crystal	space group	system	functional	remark	result
ordered Sn0.75Si0.75Ge0.5C	P3m1	-	r2SCAN+rVV10	doubtful: it includes the strain energy of another functional's geometry	ΔE_f 0.34 eV atom⁻¹
Ru2CuAl6	C2/m	under 2.5 GPa pressure	optB88-vdW	-	cell volume per atom 14.0 Å3/atom
ordered Sc0.75Ga0.25N	Pmmm	-	PBEsol	-	calculated density 5.025 g/cc; average nearest-neighbour interatomic distance 2.188 Å; unit-cell parameter a 3.124 Å; length of lattice vector b 4.451 Å; cell length c 6.194 Å; ⟨d_NN⟩ (Ga site, 6-fold coordination) 2.190 Å
ordered Zr0.5Ti0.5N	P4/mmm	-	LDA	-	calculated electronic band gap 0.00 eV